Simulation summary

We ran HISS on PdCo2Sn4 (space group C2/m) ((100) in-plane biaxial strain of +1.6%, no out-of-plane cell relaxation) and found that its density of states within about 0.2 eV of the Fermi level is 0.345 states/eV per atom, its energy relative to the unstrained cell is 8.238 meV/atom and its mean in-plane stress, positive in tension is 4.472 GPa.

When HfZrTiSe6 (space group P312) ((0001) in-plane biaxial strain of +1.5%, no out-of-plane cell relaxation) is calculated with rev-vdW-DF2, the energy relative to the unstrained cell is 3.901 meV/atom and the mean in-plane stress, positive in tension is 1.870 GPa.

We ran DFT-LDA on C30H15IN9 (space group P1) (under an applied pressure of 1 GPa) and found that its largest spin moment on one atom is 0.000 μB.

When a two-dimensional crystal of ordered NbS1.5Te0.5 (uniaxial strain εxx = +0.8%, x ∥ shortest lattice vector) is calculated with mBEEF, the density of states within about 0.2 eV of the Fermi level is 0.708 states/eV per atom, the energy relative to the unstrained cell is 0.323 meV/atom and the uniaxial stress, positive in tension is 0.616 N/m.

When Cs2PdSe2 (space group Immm) is calculated with SevenNet-l3i5+D3(BJ) (machine-learned potential), the formation energy is -0.9 eV per atom.

When HfRhCuZn (space group I-4m2) is calculated with PET-OMat-S (machine-learned potential), the formation energy is -0.4 eV per atom.

When AgIn8 (space group I4/mmm) is calculated with BLYP, the density of states within about 0.2 eV of the Fermi level is 0.461 states/eV per atom.

When RuSi2 (space group Fm-3m) is calculated with r2SCAN meta-GGA, the density of states within about 0.2 eV of the Fermi level is 0.690 states/eV per atom and the mean Fermi velocity is 6.123 10⁵ m/s.